{"formula": "α-cristobalite SiO2(101) with single silanols (one OH per surface Si) at 4.9 per nm²", "case": "reaction O-Sb(NMe2)2* + H2O → O-Sb(NMe2)(OH)* + HNMe2 (co-reactant's ligand exchange; following O-H* + Sb(NMe2)3 → O-Sb(NMe2)2* + HNMe2; the grafted Sb is bonded to one O of the surface), 1.63 nm² supercell", "xc": "HSE06-D3(BJ)//r2SCAN+rVV10", "remark": "r2SCAN+rVV10 missed its lab check on barriers; a higher saddle may lie on the way; the saddle covers only a later part of the step", "activation energy from the adsorbed state [eV]": 0.48, "TS energy vs. separated reactants [eV]": -0.19}
{"formula": "β-Si3N4(0001) surface with 6.0 NH2/nm² and 6.0 NH/nm²", "case": "reaction N-Ti(NH2)(NMe2)2* + NH3 → N-Ti(NH2)2(NMe2)* + HNMe2 (co-reactant's ligand exchange; following N-H* + Ti(NMe2)4 → N-Ti(NMe2)3* + HNMe2 and then N-Ti(NMe2)3* + NH3 → N-Ti(NH2)(NMe2)2* + HNMe2; the grafted Ti is bonded to one NH of the surface), cell area 1.50 nm²", "xc": "RPBE//r2SCAN+rVV10", "remark": "r2SCAN+rVV10 missed its lab check on barriers", "activation energy from the adsorbed state [eV]": 1.26, "energy of the transition state with respect to the infinitely separated reactants [eV]": 1.30, "reverse barrier height measured from the adsorbed product state [eV]": 0.23, "overall barrier for reaction and desorption, taken as the largest uphill energy difference from any earlier to any later state [eV]": 1.30}
{"formula": "fluorinated wurtzite ZnO(10-10), with 11.9 F per nm²", "case": "ligand transfer F* + SiFCl3 → Cl* + SiF2Cl2, which hands Cl to a top Zn atom (originally bonded to 4 F and 1 O), 1.34 nm² cell", "xc": "rev-vdW-DF2//r2SCAN+rVV10", "remark": "r2SCAN+rVV10 missed its lab check on barriers; the surface is metastable, as it has a lower form", "activation energy from the adsorbed state [eV]": 0.51, "E_TS relative to the separated reactants [eV]": 0.13, "activation energy of the reverse reaction, measured from the adsorbed products [eV]": 1.47, "effective barrier including desorption, defined as the largest rise from any state to a later state [eV]": 0.51}
{"formula": "Si(110), with one H on each top Si atom", "case": "etch step (*Si)(*SiH)2SiF + HF(g) + H2O(g) → (*Si)(*SiH)SiF2 + *SiH2 + H2O(g) (HF breaking the Si-Si chain bond, with H2O as the proton's relay), 1.25 nm² cell", "xc": "HSE06-D3(BJ)//r2SCAN+rVV10 with a CCSD(T) cluster correction", "remark": "r2SCAN+rVV10 missed its lab check on barriers; a lower path may exist", "activation energy from the adsorbed state [eV]": 2.27, "E_TS (relative to separated reactants) [eV]": 1.57, "activation energy of the reverse reaction starting from the adsorbed products [eV]": 2.09}
{"formula": "fluorine-passivated Ge(100)-2×1 surface with one fluorine atom on each dimer atom", "case": "etch step (*Ge)2(*GeF)GeF + Br2(g) → (*Ge)2GeBrF + *GeBrF (Br2 breaking the Ge-Ge dimer bond), cell area 1.28 nm²", "xc": "RPBE//r2SCAN+rVV10", "remark": "r2SCAN+rVV10 missed its lab check on barriers; a lower path may exist; a state is metallic, and so sensitive to the k-mesh; its electronic state is in doubt", "activation energy from the adsorbed state [eV]": 0.88, "E_TS (relative to separated reactants) [eV]": 1.01, "reverse activation energy [eV]": 2.69, "overall reaction barrier, taken as the greatest climb from any state to one after it [eV]": 1.01}
{"formula": "hydroxylated HfO2(-111) (monoclinic) with 2.3 terminal OH, 2.3 bridging OH and 2.3 H2O per square nanometre", "case": "reaction O-H* + AlMe2(OiPr) → O-AlMe(OiPr)* + CH4 (first ligand exchange), 1.31 nm² supercell", "xc": "r2SCAN+rVV10", "remark": "this method missed its lab check on barriers; other bonds change too", "activation energy from the adsorbed state [eV]": 0.65}
{"formula": "otherwise adsorbate-free GaN(10-10) surface", "case": "reaction NH3(g) + CH3* → NH2* + CH4(g) (exchange with a surface group; the molecule's H atom bonds to the surface group's C atom, and the rest of the molecule stays on the surface) at a surface In atom next to N, co-adsorbed H on an adjacent N, slab supercell with 1.32 nm² surface area per side", "xc": "HSE06-D3(BJ)//r2SCAN+rVV10", "remark": "not checked against measurements", "activation energy from the adsorbed state [eV]": 1.66, "TS energy vs. separated reactants [eV]": 0.04, "reverse reaction barrier relative to the adsorbed product state [eV]": 0.90}
{"formula": "H-covered GaN(000-1)", "case": "reaction CH3(g) + H* → CH4(g) (abstraction by a radical) at a surface N atom, H on three top atoms in four, 1.05 nm² cell", "xc": "rev-vdW-DF2//r2SCAN+rVV10", "remark": "r2SCAN+rVV10 missed its lab check on barriers", "activation energy from the adsorbed state [eV]": 0.33, "TS energy vs. separated reactants [eV]": 0.11, "reverse reaction barrier relative to the adsorbed product state [eV]": 0.36}
{"formula": "GaAs(110) clean surface", "case": "reaction CCl4(g) → CCl3* + Cl* (dissociative adsorption; CCl3 goes to the As atom and Cl to the Ga atom) at two top atoms that face each other across a trough (bare Ga and bare As), 1.35 nm² supercell", "xc": "r2SCAN+rVV10", "remark": "this method missed its lab check on barriers; its electronic state is in doubt; the path was followed in a higher electronic state", "activation energy from the adsorbed state [eV]": 0.39, "TS energy vs. separated reactants [eV]": -0.06, "reverse activation energy [eV]": 1.46, "effective energy barrier (largest climb from any state to any later state on the path) [eV]": 0.39}
{"formula": "H-covered 4H-SiC(000-1) with one adatom bound to each topmost C", "case": "etch step (*Si)3CH + CF3(g) → (*Si)3C• + CHF3(g) (CF3• taking H), cell area 0.98 nm²", "xc": "HSE06-D3(BJ)//r2SCAN+rVV10", "remark": "this method missed its lab check on barriers; on the hexagonally stacked one of this polytype's two terraces; semilocal DFT tends to lower or remove radicals' barriers", "activation energy from the adsorbed state [eV]": 0.20, "E_TS (relative to separated reactants) [eV]": 0.03, "activation energy of the reverse reaction starting from the adsorbed products [eV]": 0.57, "overall reaction barrier, taken as the greatest climb from any state to a later one on the energy profile including desorption [eV]": 0.30}
{"formula": "hydroxylated α-phase Al2O3(0001) at 15.3 bridging OH per nm²", "case": "reaction O-H* + SiH2(NMe2)2 → O-SiH2(NMe2)* + HNMe2 (first ligand exchange), cell area 1.37 nm²", "xc": "r2SCAN+rVV10", "remark": "this method missed its lab check on barriers", "activation energy from the adsorbed state [eV]": 0.61, "energy of the transition state with respect to the infinitely separated reactants [eV]": -0.07, "reverse barrier height measured from the adsorbed product state [eV]": 1.23, "overall barrier for reaction and desorption, taken as the largest uphill energy difference from any earlier to any later state [eV]": 0.67}
{"formula": "amorphous InGaZnO4", "case": "reaction Ga-O + NH3 → Ga-NH2 + H-O of one molecule with one Ga-O bond, at one 1.84 Å bond picked as typical, with the attacked Ga bonded to 4 O, and the leaving O to 2 Ga and 1 Zn at angles of 115° and 122° to the bond", "xc": "rev-vdW-DF2 on r2SCAN+rVV10 geometries", "remark": "barely checked against measurements; a learned potential made the glass; other bonds change too; probably about 0.2 eV too low, to judge by coupled cluster on molecules; the search is unsure in glasses with a metal; includes the molecule's move from another atom, where it may react more easily; the attacked bond doesn't fully break", "energy barrier relative to the most stable pre-reaction complex at the bond [eV]": 0.88}
{"formula": "bare r-TiO2(110) (r = rutile)", "case": "ligand transfer O* + COCl2 → O-COCl* + Cl*, which hands Cl to a top Ti atom (originally bonded to 5 O), 1.15 nm² supercell", "xc": "HSE06-D3(BJ)//r2SCAN+rVV10", "remark": "not checked against measurements; sensitive to the slab's thickness", "activation energy from the adsorbed state [eV]": 0.65, "E_TS relative to the separated reactants [eV]": -0.25, "reverse activation energy [eV]": 2.16, "overall activation barrier (maximum energy increase from any state to a subsequent one) [eV]": 0.65}
{"formula": "amorphous Ta2O5 with 4.7×10¹⁴ OH/cm²", "case": "reaction O-Ta(NtBu)(NEt2)2* + H2O → O-Ta(NtBu)(NEt2)(OH)* + HNEt2 (co-reactant's ligand exchange; following O-H* + Ta(NtBu)(NEt2)3 → O-Ta(NtBu)(NEt2)2* + HNEt2; the grafted Ta is bonded to one O of the surface), 1.27 nm² supercell", "xc": "ωB97M-V//r2SCAN+rVV10", "remark": "r2SCAN+rVV10 missed its lab check on barriers; one patch of a glass that a learned potential made; the starting surface has a lower form", "activation energy from the adsorbed state [eV]": 0.42, "TS energy vs. separated reactants [eV]": -0.30, "reverse reaction barrier relative to the adsorbed product state [eV]": 0.96, "energetic span of the reaction path, desorption included (largest rise from any state to a later one) [eV]": 0.91}
{"formula": "diamond(111) with one H on each top C atom", "case": "etch step (*C)3CH + HCl(g) → (*C)3CCl + H2(g) (HCl replacing H), cell area 0.88 nm²", "xc": "HSE06-D3(BJ)//r2SCAN+rVV10 with a ωB97M-V cluster correction", "remark": "r2SCAN+rVV10 missed its lab check on barriers; the saddle may be that of another motion", "activation energy from the adsorbed state [eV]": 3.23, "E_TS (relative to separated reactants) [eV]": 3.09, "activation energy of the reverse reaction starting from the adsorbed products [eV]": 2.50, "overall reaction barrier, taken as the greatest climb from any state to a later one on the energy profile including desorption [eV]": 3.23}